Within r2SCAN with semicore states, an O atom (bonded to 2 In and 1 Zn at 1.97 to 2.08 Å) in amorphous InGaZnO4 quenched at 270 K/ps (defect-free, quenched sample 1) (remark: such values missed their lab check; a learned potential made the glass) is found to have a quadrupole coupling C_Q of ¹⁷O of 5.69 MHz.